HSE06 hybrid DFT run on Ca3CuN2O (P4/mmm, No. 123), +3% uniaxial strain along [001] finished: volume per atom = 15.2 A^3/atom
GGA-PBEsol run on Al3HfNiPt2Zr2 (Ima2, No. 46) (remark: doubtful: the cells may differ in a second way, such as a distortion that only some of them made, so their differences needn't come from the stated change) finished: ΔE relative to the Amm2 configuration = -3.800 meV per atom